Calculated properties

* Fe3As (Pm-3m): r²SCAN energy of formation -0.1 eV/atom
* Cu2CdSnS4 (copper cadmium tin sulfide) (Ama2): GGA-PBEsol energy of formation -0.4 eV/atom
* Fe2PtPdNi4 (Pmm2): MACE-MPA-0 (machine-learned potential) energy of formation -0.1 eV/atom
* Al2AsSb (R3m): r²SCAN energy of formation -0.4 eV/atom
* Pt6GeSi2 (Cmmm): r²SCAN energy of formation -0.7 eV/atom
* Nb4VB6 (Cmmm): PET-OMat-S (machine-learned potential) energy of formation -0.7 eV/atom
* Pd2Si3 (P-4c2): GGA-PBEsol energy of formation -0.2 eV/atom
* FeCo4In5 (P4/mmm): r2SCAN+rVV10 (remark: doubtful: it includes the strain energy of another functional's geometry) energy of formation 0.2 eV/atom
* BaBi2Al2O7 (R32): PBEsol+D3 (remark: doubtful: it includes the strain energy of another functional's geometry) energy of formation -2.3 eV/atom
* Y2O (P-3m1): SevenNet-l3i5 (machine-learned potential) energy of formation -1.7 eV/atom
* Sc4W3S (Cmmm): GGA-PBEsol energy of formation 0.3 eV/atom
* SnSi3Bi4S4 (P1): r2SCAN+D3(BJ) (remark: doubtful: it includes the strain energy of another functional's geometry) energy of formation -0.2 eV/atom
* HfZrV2C2N2 (C2/m): r²SCAN energy of formation -1.1 eV/atom
* C5H8Cl8Ta2O5 (P2_1/c): LDA (remark: doubtful: it includes the strain energy of another functional's geometry) energy of formation -1.1 eV/atom
* La2Mn2CSi2 (C2/m): GGA-PBEsol energy of formation -0.6 eV/atom
* BaSn (R-3m): GGA-PBEsol energy of formation -0.3 eV/atom
* ZrTa2C3 (Immm): r²SCAN energy of formation -0.9 eV/atom
* C10H8Br2F2N2Pd (P-1): r2SCAN+rVV10 (remark: doubtful: it includes the strain energy of another functional's geometry) energy of formation -0.2 eV/atom
* TiV5C4 (P4/m): SevenNet-l3i5 (machine-learned potential) energy of formation -0.4 eV/atom
* LiI (lithium iodide) (P6_3/mmc): vdW-DF2 energy of formation -1.5 eV/atom; vs expt.: LiI (cubic, Fm-3m): formation enthalpy = -271 kJ/mol, or -1.4 eV/atom
* SrCaGeO4 (Cmcm): r²SCAN energy of formation -2.7 eV/atom
* AgAuCdSiSe4 (I-4): HSE energy of formation -0.4 eV/atom
* SrAs4O6Br2 (I4/mmm): r2SCAN+D3(BJ) energy of formation -1.2 eV/atom
* NbV4Co (F-43m): HSE (remark: doubtful) energy of formation 0.2 eV/atom